First-principles data

Compound; Case; Theory; Calculated lowest direct band-gap energy E_dir [eV]
ordered Sb₂Se₂.₅S₀.₅; sheet; DFT (r2SCAN); 1.322